Calculated properties

crystal	symmetry	functional	depth of the polar well [meV per atom]	barrier to reversing the polarisation [meV per atom]
B3 beryllium telluride	-	r2SCAN+rVV10, an upper bound	0.0	0.0
Ba4Bi2O	I4mm	r2SCAN, an upper bound	5.6	5.6
K₂MnBr₅	I4mm, #107	r2SCAN+rVV10, an upper bound	104.4	104.4
KNaNb2O6	Pm	r2SCAN, an upper bound	6.2	8.2